Calculated properties

r2SCAN run on titanium ruthenium arsenide TiRuAs [#46] finished: energy of formation = -0.79 eV per atom
r2SCAN run on hafnium ruthenium telluride HfRuTe [#216] finished: energy of formation = -0.72 eV per atom
r2SCAN run on cesium samarium cadmium selenide CsSmCdSe3 [#63] finished: energy of formation = -1.61 eV per atom
r2SCAN run on strontium cobalt manganese oxide Sr2CoMnO5 [#46] finished: energy of formation = -2.38 eV per atom
r2SCAN run on Rb-Au-Sn compound Rb3Au8Sn6 [#12] finished: energy of formation = -0.24 eV per atom
r2SCAN run on Na4MnO2Te2 [#131] finished: energy of formation = -1.12 eV per atom
r2SCAN run on tungsten iron boride W3FeB3 [#63] finished: energy of formation = -0.37 eV per atom
r2SCANh run on barium mercury oxide BaHgO2 [#12] finished: energy of formation = -1.73 eV per atom
r2SCAN+rVV10 run on KSiH3 [Pnma] finished: energy of formation = -0.20 eV per atom
r2SCAN run on FeNi3B2 [Fmm2] finished: energy of formation = -0.23 eV per atom
r2SCAN run on calcium titanium oxide CaTi2O5 [#59] finished: energy of formation = -3.38 eV per atom
r2SCAN+U run on Cs2FeO(PO4) [#40] finished: energy of formation = -2.27 eV per atom
r2SCAN+U+rVV10 run on cobalt(III) oxyfluoride [#8] finished: energy of formation = -1.41 eV per atom
r2SCAN run on calcium rhodium silicide CaRh2Si2 [#139] finished: energy of formation = -1.05 eV per atom
r2SCAN run on TcAsP3 [P-1] finished: energy of formation = -0.40 eV per atom
PBE run on matlockite-type barium fluoride bromide [#129] finished: energy of formation = -3.12 eV per atom
r2SCAN+rVV10 run on Mn(OH)3 [P63] finished: energy of formation = -1.43 eV per atom [lab value: Mn(OH)3 (phase not stated): formation enthalpy = -212 kcal/mol (298 K)]
PBE run on barium calcium germanide BaCaGe [#62] finished: energy of formation = -0.60 eV per atom
r2SCAN run on Sr2H3I [#164] finished: energy of formation = -1.01 eV per atom
r2SCAN run on ScTe [P63/mmc], no spin finished: energy of formation = -1.28 eV per atom
optB86b-vdW run on platinum scandium telluride PtSc4Te5 [#12] finished: energy of formation = -1.04 eV per atom
r2SCAN run on Zr-Nb-Ga compound ZrNbGa [#139], spin-restricted finished: energy of formation = -0.51 eV per atom
r2SCAN run on Ba9In4 [I4/m] finished: energy of formation = -0.40 eV per atom
HSEsol run on Cs2TiI2Br4 [I4/mmm] finished: energy of formation = -1.55 eV per atom